r²SCAN predicts that MgBeS2 [#122] has a net spin moment of 0.0 Bohr magnetons per atom.

r²SCAN predicts that Zr5CN4 [#194] has a net spin moment of 0.0 Bohr magnetons per atom.

r2SCAN+rVV10 gives Ba3Th2Ge3 [P63/mcm] (remark: the magnetic order is undecided) a net spin moment of 0.2 Bohr magnetons per atom.

HSE06+D3 gives (NH4)2ThW6(S2)6(S6)S2Br8Cl6 [#2] a net spin moment of 0.0 Bohr magnetons per atom.

r²SCAN gives W9Al [#123] a net spin moment of 0.0 Bohr magnetons per atom.

r²SCAN predicts that SiS2 [#5] has a net spin moment of 0.0 Bohr magnetons per atom.

r2SCAN+U predicts that Ni8CrGe8Te7O48 [#149] has a net spin moment of 0.0 Bohr magnetons per atom.

r2SCAN+rVV10 predicts that commensurate CDW 1T-TaS2 [#147] has a net spin moment of 0.0 Bohr magnetons per atom.

r²SCAN gives TaW3B4 [#25] a net spin moment of 0.0 Bohr magnetons per atom.

r²SCAN gives PtSn4 [P3121] a net spin moment of 0.0 Bohr magnetons per atom.

r²SCAN gives Pd48Zn6As [#25] (remark: the magnetic order is undecided) a net spin moment of 0.1 Bohr magnetons per atom.

r2SCAN+rVV10 gives Cd3Al2Sn3As8 [#217] a net spin moment of 0.0 Bohr magnetons per atom.